At the HSE06 level, a magnesium dopant on a silicon site in 4H-SiC (space group P63mc) (4H polytype, charge +1, spin 3/2, on the quasi-cubic site of Si, about C3v symmetry, nucleus: Si with 4 C at 1.86 to 1.88 Å, 1.86 Å from the atom with the most spin, mean of 6 alike) (remark: the isotropic part lacks core polarization) shows a principal ²⁹Si hyperfine value (smallest in size) of 8.89 MHz, a principal ²⁹Si hyperfine value (middle in size) of 9.91 MHz and a principal ²⁹Si hyperfine value (largest in size) of 10.2 MHz.
According to transition-state theory on optB88-vdW//r²SCAN+rVV10, the reaction SiMe(NMe2)3 → SiMe(NMe2)2* + NMe2* (SiMe(NMe2)3 = tris(dimethylamino)(methyl)silane) on clean W(110) surface (1.13 nm² supercell, gas pressure 10 Pa) (remark: r2SCAN+rVV10 missed its lab check on sticking probabilities) has a Arrhenius activation energy of the reaction from the adsorbed state (250 °C) of 0.05 eV, a log10 of the rate constant of the reaction from the adsorbed state in s⁻¹ (250 °C) of 11.9, a log10 of the reverse rate constant in s⁻¹ (250 °C) of -5.6 and a log10 of the reaction probability per collision (250 °C) of 0.0.
According to ωB97M-V//ωB97X-D3(BJ), gaseous MoH5 (name: molybdenum pentahydride) has a change in the cation's energy on relaxing from the neutral's geometry (the cation is rearranged) of -1.68 eV and a change in the anion's energy on relaxing from the neutral's geometry of -0.52 eV.
According to r²SCAN, C at the coincidence-site interface formed by Ru(0001) and low (α) quartz SiO2(0001) with O termination (1 solute per 0.82 nm², 13:4 surface unit cell match, twist angle 13.9°, SiO2 strain -0.9% and -0.9%) (remark: not checked against measurements; an idealized interface, with no sites tried inside the SiO2) has a segregation energy from an interstitial site in bulk Ru (negative if bound) (most stable site) of -1.15 eV.
According to HISS, interstitial B in monoclinic HfO2 (space group P21/c) (net spin 1 μB at charge -2 and 0 μB at charge -3, in a metastable form at charge -2) (remark: one charge is never the lowest (negative U); such values missed their lab check) has a vertical emission energy if radiative (electron capture at charge -2) of 0.40 eV and a vertical photoionization energy (electron release from charge -3) of 2.34 eV.
According to RPBE, a Si dangling bond (backed by one Ge, one O and one Si) near the interface of HfO2/SiO2 on Si0.5Ge0.5(001) strained to Si (0.7 Å into the Si0.5Ge0.5 from interface 1, the upper (001) face of Si0.5Ge0.5 against SiO2, total charge 0, reaction: Si• + HF → Si-F + H) (remark: one path at one site in one model; the released atom ends up bonded, not free; not checked against measurements) has a forward barrier of 0.87 eV.
At the DD-PBE0 on HSE06 geometries level, the vacancy–nitrogen complex (V_{Ga}–N_{As}) in GaAs (charge -1, spin 1, about Cs symmetry, nucleus: As with 4 Ga at 2.45 to 2.49 Å, 4.09 Å from the atom with the most spin, mean of 2 alike) (remark: the isotropic part lacks core polarization) shows an isotropic ⁷⁵As hyperfine coupling a of 12.4 MHz and an axial ⁷⁵As hyperfine coupling b (A∥ = a + 2b) of 7.75 MHz.
According to r²SCAN, tetragonal (P42/nmc) ZrO2 with Sc on 6.25% of the cation sites and compensating vacancies on 1.56% of the O sites (clamped to the polar phase's (001) plane at -2% biaxial strain, in its own lowest orientation, one quasi-random Zr30Sc2O63 cell) (remark: the same calculation in r2SCAN+rVV10 missed its lab check) has a mean static permittivity (at fixed strain) of 39.8, a static permittivity normal to the film (at fixed strain, with its fourfold axis in the film's plane) of 53.7, a lowest principal static permittivity (at fixed strain) of 19.3, a middle principal static permittivity (at fixed strain) of 45.7 and a highest principal static permittivity (at fixed strain) of 54.5.
According to RPBE on r²SCAN geometries, W_Zr at the (0001) I2 stacking fault in Zr (space group P63/mmc) (remark: not checked against measurements; a lower structure may be missing) has a segregation energy (on the site nearest the fault plane, negative if bound) of -0.164 eV and a segregation energy (on the lowest site near the fault, negative if bound) of -0.175 eV.
According to CCSD(T)//ωB97X-D3(BJ), the gas-phase ion-pair formation e⁻ + SiCpCl2 → SiCl2⁻ + Cp⁺ + e⁻ (remark: not checked against measurements) has a thermochemical threshold energy at 0 K of 8.53 eV.
According to r²SCAN-D4//PBE0-D3(BJ), the gas-phase reaction CrO2(NMe2)2 → CrO2(NMe2) + NMe2 (remark: not checked against measurements) has a bond dissociation enthalpy at 298 K of 249.5 kJ/mol.
According to LAK, LaPdTl (space group P-62m) (structure optimized with r2SCAN) has a ballistic conductance per area (across the (0001) plane) of 0.489 ×10¹⁵ S/m², a ballistic conductance per area (across the (10-10) plane) of 0.299 ×10¹⁵ S/m², a ballistic conductance per area (across the (11-20) plane) of 0.293 ×10¹⁵ S/m² and a ballistic conductance per area (across the (10-11) plane) of 0.478 ×10¹⁵ S/m².
According to a collision-limit estimate on r²SCAN-D4//PBE0-D3(BJ), the gas-phase reaction PdI → Pd + I (remark: not checked against measurements) has a log10 of an upper bound on the high-pressure rate constant in s⁻¹ (200 °C) of -11.0, a log10 of an upper bound on the high-pressure rate constant in s⁻¹ (300 °C) of -6.7 and a log10 of an upper bound on the high-pressure rate constant in s⁻¹ (400 °C) of -3.7.
At the RPBE level, the nitrogen–chlorine complex (N_{S}–Cl_{S}) in 2H-WS2 (2H polytype, at the measured lattice, charge 0, C3v symmetry, local vibrational mode: the 2nd highest of 3) shows a harmonic wavenumber of 562 cm-1.
According to r²SCAN+rVV10, a KNbO3(001) thin-film capacitor (polar tetragonal P4mm phase) with TiC(001) electrodes at zero bias (short circuit) (17 cation planes thick, ending in NbO2, rock-salt TiC strained to fit the film, abrupt single-domain model, at the interface that the polarization points away from) (remark: not checked against measurements; the electrode is strained by up to 8.1%) has a distance from the film's outermost cations to the electrode's first plane of 2.35 Å, a buckling of the electrode's first plane of 0.24 Å, a Bader charge of the nearer half of the electrode of 0.89 e/nm², a mean Bader charge of the film's outermost O of -1.25 e and a greatest height of the film's O beyond its outermost cations of 0.16 Å.
At the r²SCAN level, an O atom (bonded to 2 In and 1 Ga; to 2 In and 2 Ga without the defect; 3.48 Å from the defect) at interstitial H (charge +1; as a hydroxyl; nearest metals In at 2.7 Å, In at 2.7 Å, In at 2.8 Å, In at 3.2 Å and Ga at 3.4 Å) in amorphous InGaZnO_x (In/Ga/Zn molar ratio 2/1/1) (remark: not checked against measurements; a learned potential made the glass; without the cell's charged background, about 0.2 eV higher per unit of positive charge; with the core hole its sign may differ) shows an initial-state O 1s binding-energy shift (relative to its element's mean in the defect-free film) of 0.10 eV and an initial-state O 1s binding-energy shift (relative to the same atom without the defect) of 0.20 eV.
At the r²SCAN level, interstitial O at the coincidence interface of tetragonal MoSi2(110) with Ru(0001) (one solute atom per 1.24 nm², matched at 7:19 surface cells, rotated by 4.2°, Ru strained by 1.6% and 1.3%) (remark: not checked against measurements; an idealized interface, with no sites tried inside the Ru; the conductor would break within itself first) shows a free-surface segregation energy from an interstitial site in bulk MoSi2 (negative if bound) (solute on the MoSi2 fracture surface) of -4.74 eV.
At the ωB97M-V//ωB97X-D3(BJ) level, the gas-phase ion-pair formation e⁻ + AlH2(NMe2) → AlH(NMe2)⁺ + H⁻ + e⁻ (remark: not checked against measurements) shows a thermochemical threshold energy at 0 K of 9.50 eV.
According to r²SCAN+rVV10, a coherent epitaxial Au film on Mg(0001) (remark: this method missed its lab check on wetting) has an energy per atom to add monolayer 1 from the unstrained bulk metal (negative if it wets) of -0.12 eV, an energy per atom to add monolayer 2 from the unstrained bulk metal of 0.24 eV, an energy per atom to add monolayer 3 from the unstrained bulk metal of 0.14 eV, a change in surface energy from the first monolayer, against the bulk metal of -0.22 J/m², a binding energy per atom of the first monolayer against free atoms (positive if bound) of 3.94 eV and an energy per atom to bury the first monolayer under the substrate's top layer of -0.53 eV.
At the LAK with a full core hole on r²SCAN geometries level, an O atom (neighbours In at 2.08 Å (which has 6 O), In at 2.12 Å (5 O), In at 2.13 Å (5 O)) in amorphous InGaZnO_x (In/Ga/Zn molar ratio 4/1/1) (melt-quench model no. 3, without defects, 1 eV smearing, energy calibration from the experimental ZnO peak position) (remark: such values missed their lab check; a learned potential made the glass) shows an onset of the O K-edge absorption (where the cross-section reaches 0.25 Mb) of 531.25 eV, a centroid of the O K-edge absorption (over 528 to 548 eV) of 538.36 eV, a peak energy of the O K-edge absorption (1st of 3 peaks) of 532.6 eV, a peak energy of the O K-edge absorption (2nd of 3 peaks) of 539.5 eV and a peak energy of the O K-edge absorption (3rd of 3 peaks) of 545.6 eV.
At the LAK on r²SCAN geometries level, a Zn atom (bonded to 4 O at 1.98 to 2.05 Å) in amorphous InGaZnO_x (In/Ga/Zn molar ratio 1/1/4) (sample 3, generated by quenching, no defect introduced) (remark: such values missed their lab check; a learned potential made the glass) shows a quadrupole coupling C_Q of ⁶⁷Zn of 13.3 MHz.
According to r²SCAN, an O atom (bonded to 2 In, 1 Ga and 1 Zn; to 2 In and 1 Ga without the defect; 3.86 Å from the defect) at an O vacancy holding two H (charge +2; as one H on metal and a hydroxyl; the missing O was bonded to 3 Zn; nearest metals Zn at 1.8 Å, Zn at 2.2 Å, Zn at 2.5 Å, Zn at 3.2 Å and In at 3.7 Å) in a-InGaZnO4 model prepared by cooling at 270 K/ps (remark: such values missed their lab check; a learned potential made the glass) has a quadrupole coupling C_Q of ¹⁷O of -1.90 MHz and a field-gradient asymmetry η of 0.26.
According to r²SCAN, an ordered alloy with B on 1 of 32 Si sites in Si (space group Fd-3m) (neutral Si31B cell of symmetry I-43m, in tension along [111], other stresses relaxed) (remark: not checked against measurements; earlier instabilities weren't tested) has a change in the ideal tensile strength from the pure host's of 1.5 %.
According to BEEF-vdW on rescaled rev-vdW-DF2 geometries, the Zn_Mo defect 1.5 Å beneath the Si-terminated (110) surface of Mo3Si (Zn displaced from the lattice site after relaxation) (remark: the same calculation in rev-vdW-DF2 missed its lab check on pure metals) has a substitution energy (Zn taken from solid Zn, Mo returned to solid Mo) of 1.04 eV and a segregation energy (from the like site 4.1 Å deep, negative if this site is favored) of -0.66 eV.
According to transition-state theory on r²SCAN+rVV10, the reaction B-O + NH3 → B-NH2 + H-O of one molecule with one B-O bond in BSG (Si30B8O72, B:Si = 4:15) (single representative site, bond length 1.36 Å, bond angle 145° at the leaving O, nearest neighbors 3 O for the attacked B and 1 B and 1 Si for the leaving O) (remark: not checked against measurements; the glass is a bond-switching model; other bonds change too; includes the molecule's move from another atom, where it may react more easily; no tunnelling or back reaction) has a log10 of the prefactor in s⁻¹ (including the zero-point term, 25 °C) of 15.7, a log10 of the rate constant in s⁻¹ (once the molecule is beside the bond, 400 °C) of 0.6, a log10 of the prefactor in s⁻¹ (including the zero-point term, 400 °C) of 14.2, a log10 of the rate constant in s⁻¹ (once the molecule is beside the bond, 900 °C) of 6.0 and a log10 of the prefactor in s⁻¹ (including the zero-point term, 900 °C) of 13.8.
At the harmonic transition-state theory on rev-vdW-DF2 level, the reaction RuO4* → RuO3* + O* on Al-terminated RuAl(100) precovered with 2.8 CH3 per nm² (supercell area of 1.07 nm²) (remark: this method missed its lab check on clean surfaces' barriers; the surface itself rearranges; the barrier may be too high, as the path starts above the reactants' lowest state; may be too fast, as any rise to the separated fragments isn't counted) shows a log10 of the forward rate constant in s⁻¹ (200 °C) of 3.9, a log10 of the forward rate constant in s⁻¹ (300 °C) of 5.6 and a log10 of the forward rate constant in s⁻¹ (400 °C) of 6.8.
According to scalar-relativistic PBE0, a free pair of neutral germanium and lead atoms (ΔE = E_pair − ΣE_atom, lowest electronic state identified) (remark: not checked against measurements; lacks spin-orbit coupling, which matters here) has an interaction energy (1.8 Å apart) of 4.421 eV, an interaction energy (2 Å apart) of 0.488 eV, an interaction energy (2.2 Å apart) of -1.479 eV and an interaction energy (2.4 Å apart) of -2.163 eV.
At the PBEsol on r²SCAN+rVV10 geometries level, the (10-10)-plane 180° domain wall of wz-Al0.833Mg0.083Ti0.083N (IDB* (zigzag) domain wall, one random supercell of 216 sites, no configurational averaging) (remark: not checked against measurements; the path didn't fully converge) shows a mean barrier for the wall to move one step, held flat of 353 mJ/m².
According to B2GP-PLYP-D3(BJ)//ωB97X-D3(BJ), the gas-phase dissociative electron attachment e⁻ + PH2(NHMe) → PH(NHMe) + H⁻ (remark: not checked against measurements) has a thermochemical threshold energy at 0 K of 2.59 eV.
At the RPBE on r²SCAN+rVV10 geometries level, single Cs adatom on a free-standing h-BN monolayer containing a single B vacancy (remark: not checked against measurements) shows a barrier to pass through the sheet from where it lands of 7.28 eV.
According to GGA-PBEsol, the band of the Al-N stretch of NH2 bonded to Al (mixed with the motion of the slab's own bonds; one mode per cell) at the reacting site after the step N-H* + Hf(NMe2)4 → N-Hf(NMe2)3* + HNMe2 on AlN(10-10), with one NH2 on each top Al and one H on each top N (0.9 nm² cell) (remark: the product may have lower forms) has a harmonic wavenumber of 698 cm-1.
According to detailed balance with unit sticking on rev-vdW-DF2, AlH2(acac) adsorbed on Rh(111) (acac: acetylacetonate) (remark: this method missed its lab check on binding energies; some starts fell apart, so it may be short-lived) has a log10 of the desorption rate constant in s⁻¹ (200 °C) of -8.7, a log10 of the desorption rate constant in s⁻¹ (300 °C) of -3.8 and a log10 of the desorption rate constant in s⁻¹ (400 °C) of -0.5.